According to DFT (PBEsol), CMoV in P3m1 (in the TaVC lattice) has a bulk elastic modulus of 183 GPa.